tetragonal TiSiO4 (I-4m2)
functional: DFT (r2SCAN)
remark: doubtful
average electron effective mass: 1.14 mₑ

orthorhombic NbScO4 (Cmmm), uniaxially strained by -0.8% along [100]
functional: HLE16
average electron effective mass: 0.97 mₑ

monoclinic LaY3Ge2Mo2O16 (C2), (010)-plane biaxial strain: +3%, cell clamped out of plane
functional: DFT (PBEsol)
remark: doubtful
average electron effective mass: 2.58 mₑ

triclinic C3H7NO2 (P-1)
functional: rVV10
remark: doubtful: two programs disagree under rVV10
average electron effective mass: 1.82 mₑ

triclinic C10H10O4Te2 (P-1), P = 1.5 GPa
functional: SG4
remark: doubtful: the cell may not be fully relaxed
average electron effective mass: 1.67 mₑ

tetragonal Al2IrCoBe8 (P-4m2), uniaxially strained by +1% along [100]
functional: LAK
remark: doubtful
average electron effective mass: 0.38 mₑ

BeSnPSb (Cc)
functional: DFT (r2SCAN)
average electron effective mass: 0.30 mₑ

cubic TaAgO3 (Pm-3m)
functional: SCAN+rVV10
average electron effective mass: 0.35 mₑ

hexagonal CdCaPH (P63mc), (0001)-plane biaxial strain: +2%, cell clamped out of plane
functional: DFT (r2SCAN)
average electron effective mass: 0.48 mₑ

trigonal PtNiBa2O6 (P3m1)
functional: DFT (r2SCAN)
average electron effective mass: 2.16 mₑ

BaSr3O3 (Imm2), +1% biaxial strain in the (001) plane, other dimensions held
functional: DFT (PBEsol)
remark: doubtful: the gap is so narrow that the bands may be inverted
average electron effective mass: 0.23 mₑ

C2Cl4N3P (Cmcm), +1% biaxial strain in the (001) plane
functional: r2SCAN+D3(BJ)
remark: doubtful
average electron effective mass: 4.63 mₑ

rhombohedral ordered Mg0.4Cd0.6Se0.6Te0.4 (R3m)
functional: DFT (LDA)
remark: doubtful: the gap is so narrow that the bands may be inverted
average electron effective mass: 0.07 mₑ

monoclinic ordered Mg0.5Hg0.25Zn0.25Se0.75S0.25 (Cm), P = 4.5 GPa
functional: hybrid DFT (HSE06)
average electron effective mass: 0.18 mₑ

monoclinic SnCs2F2Br4 (C2/m)
functional: vdW-DF-cx
average electron effective mass: 0.61 mₑ

orthorhombic Sn2PbBaO6 (Pmm2), under biaxial strain of -3% in the (010) plane
functional: DFT (r2SCAN)
average electron effective mass: 0.27 mₑ

C10H4F2O2S (Pnma)
functional: r2SCAN+rVV10
average electron effective mass: 2.47 mₑ

monoclinic TaSrH7 (P21/m)
functional: DFT (r2SCAN)
remark: doubtful
average electron effective mass: 1.94 mₑ

CaSc2Te4 (I422)
functional: r2SCAN+rVV10
average electron effective mass: 1.04 mₑ

triclinic C18H14O2S2 (P-1), P = 1 GPa
functional: SCC-DFTB+LJ (tight binding)
remark: doubtful
average electron effective mass: 3.66 mₑ

orthorhombic NbBiO4 (Cmc21)
functional: DFT (r2SCAN)
average electron effective mass: 0.90 mₑ

C3H9ClSi (P21/m), +5.4% shear strain between [001] and [010]
functional: rVV10
average electron effective mass: 0.53 mₑ

triclinic C10H6Cl2N2S2 (P-1), P = 3 GPa
functional: optB88-vdW
average electron effective mass: 0.85 mₑ

monoclinic ordered Ga0.5Al0.5N (C2/m)
functional: DFT (PBEsol)
remark: doubtful
average electron effective mass: 0.14 mₑ